Calculated properties

[transition-state theory on optB88-vdW//r²SCAN+rVV10] clean Cu(111) surface, tetrakis(dimethylamido)hafnium adsorbed on a full inhibitor layer of diethyl sulfide (bound by Et2S → C4H9S* + ½ H2; 2.7 per nm²), less one molecule per cell,, 1.48 nm² slab cell, gas phase at 10 Pa (remark: not checked against measurements; with estimated vibrations): base-10 logarithm of the equilibrium fractional coverage of the intact adsorbate at 250 °C, without reactions = -4.6
[transition-state theory on r²SCAN+rVV10] amorphous Al2O3 with 7.2 OH per nm², acetone adsorbed, 1.11 nm² cell, gas at 10 Pa (remark: not checked against measurements; includes a surface proton's move; one patch of a glass that a learned potential made; the slab has a lower form): base-10 logarithm of the equilibrium fractional coverage of the intact adsorbate at 250 °C, without reactions = -3.3
[transition-state theory on r²SCAN+rVV10] methylated a-SiO₂ (SiOCH model) with 2.8 Si-CH₃ and 1.4 OH per nm², MoF6 adsorbed, 1.45 nm² slab cell, gas phase at 10 Pa (remark: not checked against measurements; one patch of a glass that a learned potential made; the slab may have a lower form): base-10 logarithm of the equilibrium fractional coverage of the intact adsorbate at 250 °C, without reactions = -7.2
[transition-state theory on optB88-vdW//r²SCAN+rVV10] bare TiN(100), bis(ethylcyclopentadienyl)ruthenium adsorbed on a full inhibitor layer of butyltrihydroxysilane (bound by Si(nBu)(OH)3 → SiC4H11O3* + ½ H2; 5.6 per nm²), less one molecule per cell,, 1.78 nm² cell, gas at 10 Pa (remark: not checked against measurements; with estimated vibrations): base-10 logarithm of the equilibrium fractional coverage of the intact adsorbate at 250 °C, without reactions = -6.9
[transition-state theory on optB88-vdW//r²SCAN+rVV10] a-HfO₂ slab with 6.7 surface OH per nm², (cyclopentadienyl)tris(dimethylamido)hafnium adsorbed on a full inhibitor layer of bis(dimethylamino)dimethylsilane (bound by SiMe2(NMe2)2 + H* → SiC4H12N* + C2H7N; 1.7 per nm²), less one molecule per cell,, 1.19 nm² slab cell, gas phase at 10 Pa (remark: not checked against measurements; one patch of a glass that a learned potential made; with estimated vibrations): base-10 logarithm of the equilibrium fractional coverage of the intact adsorbate at 250 °C, without reactions = -0.1
[transition-state theory on r²SCAN+rVV10] clean W(110) surface, tetrakis(dimethylamido)zirconium adsorbed on a full inhibitor layer of bis(dimethylamino)dimethylsilane (bound by SiMe2(NMe2)2 → SiC4H12N* + C2H6N*; 1.3 per nm²), 1.48 nm² slab cell, gas phase at 10 Pa (remark: not checked against measurements; with estimated vibrations): base-10 logarithm of the equilibrium fractional coverage of the intact adsorbate at 250 °C, without reactions = -8.3
[transition-state theory on optB88-vdW//r²SCAN+rVV10] β-Si₃N₄(0001) with 6.0 × 10¹⁴ cm⁻² OH and 6.0 × 10¹⁴ cm⁻² NH, MoCl5 adsorbed on a full inhibitor layer of (dimethylamino)trimethylsilane (bound by SiMe3(NMe2) + H* → SiC3H9* + C2H7N; 2.0 per nm²), 1.50 nm² slab cell, gas phase at 10 Pa (remark: not checked against measurements; the slab has a lower form; with estimated vibrations): base-10 logarithm of the equilibrium fractional coverage of the intact adsorbate at 400 °C, without reactions = -9.1
[transition-state theory on optB88-vdW//r²SCAN+rVV10] bare Mo(110), HfCl4 adsorbed on a full inhibitor layer of ethanol (bound by EtOH → C2H5O* + ½ H2; 5.9 per nm²), less one molecule per cell,, 1.54 nm² cell, gas at 10 Pa (remark: not checked against measurements; it binds more strongly between the inhibitors; its electronic state is in doubt; rates may be too high at low temperature; the reference layer relaxed to a lower form; with estimated vibrations): base-10 logarithm of the equilibrium fractional coverage of the intact adsorbate at 250 °C, without reactions = -8.8